Calculations on SrCa2In2As4 (C2/m) with HSE06 yield a highest zone-centre vibration of the computed cell of 226.1 cm⁻¹ and an energy of mixing from Sr3In2As4 and Ca3In2As4 in the C2/m structure of 5.381 meV/atom.
Calculations on ZnCaBa2O4 (Cmmm) with rigid-ion Morse (force field) yield a highest zone-centre vibration of the computed cell of 519.5 cm⁻¹.